| Crystal | Symmetry | Case | Method | Remark | ³¹P isotropic hyperfine interaction a_iso [MHz] | Axial hyperfine parameter b of phosphorus-31 (with A∥ = a + 2b) [MHz] |
|---|---|---|---|---|---|---|
| zinc-blende GaP | F-43m | Zn on Ga's site next to Zn on Ga's site, charge -1, spin 1/2, about C2v symmetry, nucleus: P with 2 Ga at 2.32 Å and 2 Zn at 2.39 Å, with the most spin | r²SCAN on HSE06 geometries | probably depends on the cell's size; the isotropic part lacks core polarization | 64.7 | 70.3 |
| indium(III) phosphide (InP) | - | P_In-P_In associate, charge +1, spin 1/2, about C1 symmetry, nucleus: P with 3 P at 2.24 to 2.27 Å, part of the defect, 5.02 Å from the atom with the most spin | r²SCAN on HSE06 geometries | this charge is never the stable one; the isotropic part lacks core polarization | -10.2 | 1.68 |
| germanium (Ge) | - | P_Ge-Bi_Ge associate, at the measured lattice, charge +1, spin 1/2, about Cs symmetry, nucleus: P with 3 Ge at 2.37 to 2.38 Å and 1 Bi at 2.76 Å, part of the defect and with the most spin | r²SCAN on HSE06 geometries | this charge is never the stable one; the isotropic part lacks core polarization | 494 | 74.7 |
| disilicon dinitride oxide (Si2N2O) | Cmc21, #36 | P_Si-P_Si associate, charge -1, spin 1/2, about C1 symmetry, nucleus: P with 1 O at 1.62 Å and 1 N at 1.73 Å, part of the defect and with the most spin | r²SCAN on HSE06 geometries | this charge is never the stable one; the isotropic part lacks core polarization | 368 | 294 |
| β-silicon nitride | P63/m, #176 | Ti_Si-P_Si associate, charge -2, spin 1/2, about C1 symmetry, nucleus: P with 3 N at 1.66 to 1.77 Å, part of the defect, 3.25 Å from the atom with the most spin | HSE | the isotropic part lacks core polarization | 42.8 | 6.25 |
| 3C-SiC | F-43m | P on Si's site next to interstitial H, 3C polytype, charge +1, spin 1/2, about C3v symmetry, nucleus: P with 1 H at 1.72 Å and 3 C at 1.77 Å, part of the defect and with the most spin | PBEsol on HSE06 geometries | this charge is never the stable one; the isotropic part lacks core polarization; in a test radical the isotropic part was over 25% off the all-electron value | 241 | 139 |
| alpha-quartz germanium oxide | - | P_Ge-Al_Ge associate, charge +1, spin 1/2, about C1 symmetry, nucleus: P with 4 O at 1.52 to 1.55 Å, part of the defect, 4.12 Å from the atom with the most spin | r²SCAN on HSE06 geometries | HSE06, which gave the structure, may spread the hole too far; the isotropic part lacks core polarization | -0.85 | 0.35 |